When CaHfO2F2 (R3m) is calculated with GLLB-SC, the calculated smallest direct gap is 7.743 eV.

When TiBi2AlO6 (R-3) is calculated with MACE-MPA-0 (machine-learned potential) (remark: doubtful: the cell is unstable against strain in DFT), the bulk modulus is 123 GPa.

We ran optB88-vdW on the (010) face of platinum digermanide (PtGe2) (Pnnm) (9.3 Å thick film) and found that its density of states within about 0.2 eV of the Fermi level is 0.541 states/eV per atom.

When IrRhO4 (Cmmm) is calculated with RPBE, the formation energy is -0.72 eV/atom.